{"formula": "BaSrMgAs₂", "sg": "Cmc2₁, orthorhombic", "case": "n-type carriers", "xc": "HSE06 + spin-orbit coupling", "thermoelectric power (TEP) at 300 K with doping of 1e+18 per cubic centimetre [μV K⁻¹]": -390, "thermoelectric power (TEP) at 300 K with doping of 1e+19 per cubic centimetre [μV K⁻¹]": -201, "thermoelectric power (TEP) at 300 K with doping of 1e+20 per cubic centimetre [μV K⁻¹]": -63}
{"formula": "SrLaCuTe₂S", "sg": "Cmcm, orthorhombic", "case": "n-type carriers", "xc": "r2SCAN + spin-orbit coupling", "remark": "The undoped crystal's own electrons and holes change the coefficient by 10 μV/K or more up to 10¹⁸ per cm³ at 900 K, and the second set's often at heavier doping and lower temperature too. Those values hang on the gap, and on giving electrons and holes the same relaxation time. r2SCAN usually makes a gap too narrow. HSE06 gives these bands a gap of 1.07 eV", "thermoelectric power (TEP) at 300 K with doping of 1e+18 per cubic centimetre [μV K⁻¹]": -428, "thermoelectric power (TEP) at 300 K with doping of 1e+19 per cubic centimetre [μV K⁻¹]": -235, "thermoelectric power (TEP) at 300 K with doping of 1e+20 per cubic centimetre [μV K⁻¹]": -80}
{"formula": "CsBO2", "sg": "R-3c", "case": "holes", "xc": "r2SCAN + spin-orbit coupling", "remark": "The holes are so heavy that they may hop rather than move in bands, which the calculation assumes", "thermoelectric power (TEP) at 300 K with doping of 1e+18 per cubic centimetre [μV K⁻¹]": 766, "thermoelectric power (TEP) at 300 K with doping of 1e+19 per cubic centimetre [μV K⁻¹]": 568, "thermoelectric power (TEP) at 300 K with doping of 1e+20 per cubic centimetre [μV K⁻¹]": 370, "thermoelectric power (TEP) at 300 K with doping of 1e+21 per cubic centimetre [μV K⁻¹]": 171}
{"formula": "C₄H₈Cl₂GeO₂", "sg": "C2/c, monoclinic", "case": "n-type carriers", "xc": "r2SCAN + spin-orbit coupling", "thermoelectric power (TEP) at 300 K with doping of 1e+18 per cubic centimetre [μV K⁻¹]": -629, "thermoelectric power (TEP) at 300 K with doping of 1e+19 per cubic centimetre [μV K⁻¹]": -431, "thermoelectric power (TEP) at 300 K with doping of 1e+20 per cubic centimetre [μV K⁻¹]": -237, "thermoelectric power (TEP) at 300 K with doping of 1e+21 per cubic centimetre [μV K⁻¹]": -71}
{"formula": "LaNbO4", "sg": "I41/a", "case": "holes", "xc": "HSE06 + spin-orbit coupling", "thermoelectric power (TEP) at 300 K with doping of 1e+18 per cubic centimetre [μV K⁻¹]": 772, "thermoelectric power (TEP) at 300 K with doping of 1e+19 per cubic centimetre [μV K⁻¹]": 574, "thermoelectric power (TEP) at 300 K with doping of 1e+20 per cubic centimetre [μV K⁻¹]": 376, "thermoelectric power (TEP) at 300 K with doping of 1e+21 per cubic centimetre [μV K⁻¹]": 181}
{"formula": "SrCaGe", "sg": "Pnma, orthorhombic", "case": "p-type conduction", "xc": "r2SCAN + spin-orbit coupling", "remark": "The undoped crystal's own electrons and holes change the coefficient by 10 μV/K or more up to 10¹⁸ per cm³ at 600 K and up to 10¹⁹ at 900 K, and the second set's often at heavier doping and lower temperature too. Those values, of which some even have their sign reversed, hang on the gap, and on giving electrons and holes the same relaxation time. r2SCAN usually makes a gap too narrow. HSE06 gives these bands a gap of 0.86 eV", "thermoelectric power (TEP) at 300 K with doping of 1e+18 per cubic centimetre [μV K⁻¹]": 566, "thermoelectric power (TEP) at 300 K with doping of 1e+19 per cubic centimetre [μV K⁻¹]": 369, "thermoelectric power (TEP) at 300 K with doping of 1e+20 per cubic centimetre [μV K⁻¹]": 184, "thermoelectric power (TEP) at 300 K with doping of 1e+21 per cubic centimetre [μV K⁻¹]": 49}
{"formula": "Ba₃Ga₃NbSi₂O₁₄", "sg": "P321, trigonal", "case": "p-type conduction", "xc": "r2SCAN + spin-orbit coupling", "remark": "The holes are so heavy that they may hop rather than move in bands, which the calculation assumes", "thermoelectric power (TEP) at 300 K with doping of 1e+18 per cubic centimetre [μV K⁻¹]": 709, "thermoelectric power (TEP) at 300 K with doping of 1e+19 per cubic centimetre [μV K⁻¹]": 511, "thermoelectric power (TEP) at 300 K with doping of 1e+20 per cubic centimetre [μV K⁻¹]": 313, "thermoelectric power (TEP) at 300 K with doping of 1e+21 per cubic centimetre [μV K⁻¹]": 121}
{"formula": "InIrSe3", "sg": "R-3", "case": "electrons", "xc": "r2SCAN + spin-orbit coupling", "remark": "The undoped crystal's own electrons and holes change the coefficient by 10 μV/K or more up to 10¹⁹ per cm³ at 600 K and up to 10¹⁹ at 900 K, and the second set's often at heavier doping and lower temperature too. Those values hang on the gap, and on giving electrons and holes the same relaxation time. r2SCAN usually makes a gap too narrow. HSE06 gives these bands a gap of 0.73 eV", "thermoelectric power (TEP) at 300 K with doping of 1e+18 per cubic centimetre [μV K⁻¹]": -245, "thermoelectric power (TEP) at 300 K with doping of 1e+19 per cubic centimetre [μV K⁻¹]": -92, "thermoelectric power (TEP) at 300 K with doping of 1e+20 per cubic centimetre [μV K⁻¹]": -34}
{"formula": "InGa2AlS6", "sg": "C2/c", "case": "holes", "xc": "HSE06 + spin-orbit coupling", "thermoelectric power (TEP) at 300 K with doping of 1e+18 per cubic centimetre [μV K⁻¹]": 657, "thermoelectric power (TEP) at 300 K with doping of 1e+19 per cubic centimetre [μV K⁻¹]": 460, "thermoelectric power (TEP) at 300 K with doping of 1e+20 per cubic centimetre [μV K⁻¹]": 266, "thermoelectric power (TEP) at 300 K with doping of 1e+21 per cubic centimetre [μV K⁻¹]": 90}
{"formula": "AgC3N2H6S", "sg": "P-1", "case": "holes", "xc": "r2SCAN + spin-orbit coupling", "thermoelectric power (TEP) at 300 K with doping of 1e+18 per cubic centimetre [μV K⁻¹]": 701, "thermoelectric power (TEP) at 300 K with doping of 1e+19 per cubic centimetre [μV K⁻¹]": 503, "thermoelectric power (TEP) at 300 K with doping of 1e+20 per cubic centimetre [μV K⁻¹]": 307, "thermoelectric power (TEP) at 300 K with doping of 1e+21 per cubic centimetre [μV K⁻¹]": 124}
{"formula": "Sr₂CuInO₃S", "sg": "P4/nmm, tetragonal", "case": "n-type carriers", "xc": "r2SCAN + spin-orbit coupling", "thermoelectric power (TEP) at 300 K with doping of 1e+18 per cubic centimetre [μV K⁻¹]": -326, "thermoelectric power (TEP) at 300 K with doping of 1e+19 per cubic centimetre [μV K⁻¹]": -146, "thermoelectric power (TEP) at 300 K with doping of 1e+20 per cubic centimetre [μV K⁻¹]": -39}
{"formula": "CuMg2AlSe4", "sg": "I-42m", "case": "electrons", "xc": "HSE06 + spin-orbit coupling", "thermoelectric power (TEP) at 300 K with doping of 1e+18 per cubic centimetre [μV K⁻¹]": -279, "thermoelectric power (TEP) at 300 K with doping of 1e+19 per cubic centimetre [μV K⁻¹]": -110, "thermoelectric power (TEP) at 300 K with doping of 1e+20 per cubic centimetre [μV K⁻¹]": -28}
{"formula": "SrZn(SeO₄)₂", "sg": "R3̄, rhombohedral", "case": "n-type carriers", "xc": "r2SCAN + spin-orbit coupling", "thermoelectric power (TEP) at 300 K with doping of 1e+18 per cubic centimetre [μV K⁻¹]": -397, "thermoelectric power (TEP) at 300 K with doping of 1e+19 per cubic centimetre [μV K⁻¹]": -207, "thermoelectric power (TEP) at 300 K with doping of 1e+20 per cubic centimetre [μV K⁻¹]": -66}
{"formula": "ZnC₂S₂O₆F₆", "sg": "R3̄, rhombohedral", "case": "n-type carriers", "xc": "r2SCAN + spin-orbit coupling", "thermoelectric power (TEP) at 300 K with doping of 1e+18 per cubic centimetre [μV K⁻¹]": -571, "thermoelectric power (TEP) at 300 K with doping of 1e+19 per cubic centimetre [μV K⁻¹]": -373, "thermoelectric power (TEP) at 300 K with doping of 1e+20 per cubic centimetre [μV K⁻¹]": -176, "thermoelectric power (TEP) at 300 K with doping of 1e+21 per cubic centimetre [μV K⁻¹]": -40}
{"formula": "galena (PbS)", "sg": "Fm3̄m, cubic", "case": "n-type carriers", "xc": "r2SCAN + spin-orbit coupling", "remark": "The undoped crystal's own electrons and holes change the coefficient by 10 μV/K or more up to 10¹⁸ per cm³ at 300 K, up to 10¹⁹ at 600 K and up to 10¹⁹ at 900 K, and the second set's often at heavier doping and lower temperature too. Those values hang on the gap, and on giving electrons and holes the same relaxation time. r2SCAN usually makes a gap too narrow. HSE06 gives these bands a gap of 0.29 eV", "thermoelectric power (TEP) at 300 K with doping of 1e+18 per cubic centimetre [μV K⁻¹]": -267, "thermoelectric power (TEP) at 300 K with doping of 1e+19 per cubic centimetre [μV K⁻¹]": -132, "thermoelectric power (TEP) at 300 K with doping of 1e+20 per cubic centimetre [μV K⁻¹]": -55}
{"formula": "Ca2ScTaO6", "sg": "P21/c", "case": "electrons", "xc": "r2SCAN + spin-orbit coupling", "thermoelectric power (TEP) at 300 K with doping of 1e+18 per cubic centimetre [μV K⁻¹]": -500, "thermoelectric power (TEP) at 300 K with doping of 1e+19 per cubic centimetre [μV K⁻¹]": -307, "thermoelectric power (TEP) at 300 K with doping of 1e+20 per cubic centimetre [μV K⁻¹]": -154, "thermoelectric power (TEP) at 300 K with doping of 1e+21 per cubic centimetre [μV K⁻¹]": -85}
{"formula": "KNaS₂O₇", "sg": "P1̄, triclinic", "case": "p-type conduction", "xc": "r2SCAN + spin-orbit coupling", "remark": "The holes are so heavy that they may hop rather than move in bands, which the calculation assumes", "thermoelectric power (TEP) at 300 K with doping of 1e+18 per cubic centimetre [μV K⁻¹]": 793, "thermoelectric power (TEP) at 300 K with doping of 1e+19 per cubic centimetre [μV K⁻¹]": 595, "thermoelectric power (TEP) at 300 K with doping of 1e+20 per cubic centimetre [μV K⁻¹]": 397, "thermoelectric power (TEP) at 300 K with doping of 1e+21 per cubic centimetre [μV K⁻¹]": 203}
{"formula": "HoAgTe2", "sg": "P-421m", "case": "holes", "xc": "hybrid DFT (HSE06)", "thermoelectric power (TEP) at 300 K with doping of 1e+18 per cubic centimetre [μV K⁻¹]": 373, "thermoelectric power (TEP) at 300 K with doping of 1e+19 per cubic centimetre [μV K⁻¹]": 186, "thermoelectric power (TEP) at 300 K with doping of 1e+20 per cubic centimetre [μV K⁻¹]": 71, "thermoelectric power (TEP) at 300 K with doping of 1e+21 per cubic centimetre [μV K⁻¹]": 41}
{"formula": "CaY₂Te₄", "sg": "P2/m, monoclinic", "case": "n-type carriers", "xc": "HSE06 + spin-orbit coupling", "thermoelectric power (TEP) at 300 K with doping of 1e+18 per cubic centimetre [μV K⁻¹]": -419, "thermoelectric power (TEP) at 300 K with doping of 1e+19 per cubic centimetre [μV K⁻¹]": -230, "thermoelectric power (TEP) at 300 K with doping of 1e+20 per cubic centimetre [μV K⁻¹]": -95, "thermoelectric power (TEP) at 300 K with doping of 1e+21 per cubic centimetre [μV K⁻¹]": -32}
{"formula": "LaBiO3", "sg": "R-3", "case": "electrons", "xc": "r2SCAN + spin-orbit coupling", "thermoelectric power (TEP) at 300 K with doping of 1e+18 per cubic centimetre [μV K⁻¹]": -503, "thermoelectric power (TEP) at 300 K with doping of 1e+19 per cubic centimetre [μV K⁻¹]": -307, "thermoelectric power (TEP) at 300 K with doping of 1e+20 per cubic centimetre [μV K⁻¹]": -134, "thermoelectric power (TEP) at 300 K with doping of 1e+21 per cubic centimetre [μV K⁻¹]": -70}
{"formula": "CuAuAl₂O₄", "sg": "P6̄m2, hexagonal", "case": "p-type conduction", "xc": "r2SCAN + spin-orbit coupling", "remark": "The undoped crystal's own electrons and holes change the coefficient by 10 μV/K or more up to 10¹⁸ per cm³ at 900 K, and the second set's often at heavier doping and lower temperature too. Those values hang on the gap, and on giving electrons and holes the same relaxation time. r2SCAN usually makes a gap too narrow. HSE06 gives these bands a gap of 2.11 eV", "thermoelectric power (TEP) at 300 K with doping of 1e+18 per cubic centimetre [μV K⁻¹]": 624, "thermoelectric power (TEP) at 300 K with doping of 1e+19 per cubic centimetre [μV K⁻¹]": 427, "thermoelectric power (TEP) at 300 K with doping of 1e+20 per cubic centimetre [μV K⁻¹]": 236, "thermoelectric power (TEP) at 300 K with doping of 1e+21 per cubic centimetre [μV K⁻¹]": 84}
{"formula": "YAuO3", "sg": "Pbcm", "case": "electrons", "xc": "r2SCAN + spin-orbit coupling", "thermoelectric power (TEP) at 300 K with doping of 1e+18 per cubic centimetre [μV K⁻¹]": -735, "thermoelectric power (TEP) at 300 K with doping of 1e+19 per cubic centimetre [μV K⁻¹]": -536, "thermoelectric power (TEP) at 300 K with doping of 1e+20 per cubic centimetre [μV K⁻¹]": -338, "thermoelectric power (TEP) at 300 K with doping of 1e+21 per cubic centimetre [μV K⁻¹]": -142}
{"formula": "ordered Ga₁.₅Al₀.₅O₃", "sg": "R3̄, rhombohedral", "case": "p-type conduction", "xc": "HSE06 + spin-orbit coupling", "thermoelectric power (TEP) at 300 K with doping of 1e+18 per cubic centimetre [μV K⁻¹]": 719, "thermoelectric power (TEP) at 300 K with doping of 1e+19 per cubic centimetre [μV K⁻¹]": 521, "thermoelectric power (TEP) at 300 K with doping of 1e+20 per cubic centimetre [μV K⁻¹]": 325, "thermoelectric power (TEP) at 300 K with doping of 1e+21 per cubic centimetre [μV K⁻¹]": 146}
{"formula": "NdTe₂", "sg": "P4/nmm, tetragonal", "case": "n-type carriers", "xc": "r2SCAN + spin-orbit coupling", "remark": "The undoped crystal's own electrons and holes change the coefficient by 10 μV/K or more up to 10²⁰ per cm³ at 300 K, up to 10²¹ at 600 K and up to 10²¹ at 900 K, and the second set's often at heavier doping and lower temperature too. Those values, of which some even have their sign reversed, hang on the overlap, and on giving electrons and holes the same relaxation time. r2SCAN can close a real gap", "thermoelectric power (TEP) at 300 K with doping of 1e+18 per cubic centimetre [μV K⁻¹]": 1, "thermoelectric power (TEP) at 300 K with doping of 1e+19 per cubic centimetre [μV K⁻¹]": 1, "thermoelectric power (TEP) at 300 K with doping of 1e+20 per cubic centimetre [μV K⁻¹]": 1, "thermoelectric power (TEP) at 300 K with doping of 1e+21 per cubic centimetre [μV K⁻¹]": -1}